First-principles data

According to PBE0-D3(BJ)//ωB97X-D3(BJ), the gas-phase dissociative ionization e⁻ + Ti(NMe2)(OH) → Ti(NMe2) + OH⁺ + 2 e⁻ (remark: not checked against measurements; a ground state's spin is unsure) has a thermochemical threshold at 0 K of 18.05 eV.
According to DFT (r2SCAN), an adatom of silicon on C40 TaSi2(11-20) with both Si and Ta in the outermost layer (ideal cut, lowest-energy termination) (remark: this method missed its lab check on pure metals' adatoms; this ideal face wouldn't be stable in equilibrium) has a migration barrier along [001] of 1.49 eV and a migration energy perpendicular to [001] of 1.41 eV.
According to PBE0-D3(BJ)//ωB97X-D3(BJ), an intermediate complex in the gas-phase addition reaction of OsO4 with BH3 giving OsH(O)3(BH2O) (singlet, with both the old and the new bonds) (remark: not checked against measurements) has a relative enthalpy ΔH at 298 K (isolated reactants taken as zero) of -47.5 kJ mol⁻¹.
At the rev-vdW-DF2//r2SCAN+rVV10 level, the etch step (*Ge)2SiH2 + H(g) → (*Ge)SiH3 + *Ge• (H• breaking the Si-Ge back bond, from the Si side; once the site has reacted with 1 H2) on Si0.5Ge0.5(100)-(2×1), with one H on each dimer atom (at a site where one Si atom starts bonded to H at 1.49, H at 1.49, Ge at 2.38, Ge at 2.38 Å, 1.22 nm² cell) (remark: not checked against measurements; its electronic state is in doubt; one random arrangement of the alloy) shows a reaction energy from the separated reactants to the product of -1.40 eV.
According to rev-vdW-DF2//r2SCAN+rVV10, the reaction O-H* + Si(nPr)(OMe)3 → O-Si(nPr)(OMe)2* + MeOH (Si(nPr)(OMe)3 = trimethoxy(propyl)silane) on SiOCH model surface of methylated a-SiO2 (2.8 Si-CH3/nm², 1.4 OH/nm²) (1.45 nm² cell) (remark: r2SCAN+rVV10 missed its lab check on barriers; one patch of a glass that a learned potential made; the saddle covers only part of the step; the slab may have a lower form) has an activation energy E_a referenced to the adsorbed state of 1.17 eV and a transition-state level, with the zero of energy at the separated reactants of 0.24 eV.
At the PBEsol (partly with r2SCAN force constants) + T-matrix and Boltzmann transport level, Sc on In's site in zinc-blende InP in F-43m (neutral, 1e20 defects/cm³) (remark: the same calculation in r2SCAN missed its lab check) shows a lattice thermal conductivity at 300 K with a boundary scattering length of 20 nm of 3.54 W/(m·K), a lattice thermal conductivity at 300 K with a boundary scattering length of 100 nm of 7.29 W/(m·K) and a lattice thermal conductivity at 300 K with a boundary scattering length of 1000 nm of 13.4 W/(m·K).
At the ωB97X-D3(BJ) level, the transition state for gas-phase addition of H2 to WOF4 to form WH(OH)F4 (singlet path) shows a magnitude of the imaginary vibrational frequency of 1562 cm⁻¹, an additional inter-reactant W–H bond distance of 1.91 Å, a Mayer bond order of the extra tungsten–hydrogen bond connecting the two reactant fragments of 0.25 and a total Hirshfeld charge of the reactant 1 fragment of -0.09 e.
At the r2SCAN with HSE06 band edges level, ruthenium incorporated on the lanthanum sublattice in hexagonal lanthanum(III) oxide (with chemical potentials relative to the elements of 0 eV for Ru and 0 eV for La) (remark: an unsure finite-size correction; not checked against measurements) shows an energy of formation for net charge +5 with the electron chemical potential at the VBM of 1.44 eV.